Calculated properties

orthorhombic HfSn₂GeO₈ (space group Pmmm, no. 47), (100) in-plane biaxial strain of -0.8%
functional: GGA-PBEsol
unit-cell parameter a: 3.151 Å
b lattice parameter: 6.609 Å
length of lattice vector c: 6.638 Å
crystal density: 7.406 g/cm³
average nearest-neighbor distance: 1.994 Å
shortest Ge–neighbor distance in the first coordination shell: 1.932 Å

orthorhombic Pb₂SnTe₄ (space group Ama2, no. 40)
functional: MACE-MPA-0 (machine-learned potential)
E_f: -0.27 eV/atom